Q: What does r2SCAN+rVV10 give for Sr-terminated orthorhombic perovskite-type SrZrO3 (101) with a Rh (111) overlayer?
A: The interfacial distance is 2.36 Å.

Task: estimate the r2SCAN+rVV10 result for Ir(111) on Li3PO4(010) (lithiophosphate structure).
Answer: interfacial distance 2.40 Å

Q: What does r2SCAN+rVV10 give for La-terminated X1 oxyorthosilicate-type La2SiO5 (010) with a Pt (001) overlayer?
A: The interfacial distance is 2.13 Å.

Task: estimate the r2SCAN+rVV10 result for BaO-terminated cubic perovskite-type BaZrO3 (001) with a Na (110) overlayer.
Answer: interfacial distance 2.81 Å